DFT results

| formula | symmetry | functional | volume at 300 K from a machine-learned potential including vibrational effects [Å3/atom] |
|---|---|---|---|
| Li3HgTl2 | P-3m1 | a learned potential, at 300 K with vibrations, on a structure that the potential relaxed and DFT didn't | 19.40 |